Calculated properties

## monoclinic ZrO₂, H interstitial (Hᵢ), charge +1, atom: Zr with 7 O at 2.04 to 2.25 Å, 2.7 Å from the defect
HSE06 ΔSCF on r²SCAN geometries results
remark: such values missed their lab check, which had only other elements
core-level Zr 3d binding-energy shift (relative to the perfect crystal): 0.38 eV